Simulation summary

According to DFT (r2SCAN), P at the Mo(110)/bcc Ta(110) coincidence interface (most stable site, one solute atom per 0.63 nm², matched at 9:8 surface cells, rotated by 19.5°, Ta strained by 1.1% and 1.1%) (remark: an idealized interface, with no sites tried inside the Ta; an atom of the conductor has entered the other material) has a shortest P–Mo interatomic distance involving the solute of 2.49 angstrom, a shortest P–Ta interatomic distance involving the solute of 2.53 angstrom, a q$_{Bader}$ of the P solute of -1.42 e and a Voronoi volume V$_{V}$ of solute P of 14.6 Å³.

At the DFT (r2SCAN) level, P at the Mo(110)/β-Si$_{3}$N$_{4}$(0001) coincidence interface (ground-state solute site, one solute per 1.05 nm² of interface, lattice-matched at 15:2 surface cells with a 19.5° twist, Si$_{3}$N$_{4}$ strained by 3.6% and 1.5%) (remark: an idealized interface, with no sites tried inside the Si3N4) shows a shortest P–Mo interatomic distance involving the solute of 2.49 angstrom, a shortest P–N interatomic distance involving the solute of 3.22 angstrom, a q$_{Bader}$ of the P solute of -0.94 e, a m$_{Hirshfeld}$ of the P solute of 0.00 Bohr magnetons and a Voronoi volume V$_{V}$ of solute P of 17.0 Å³.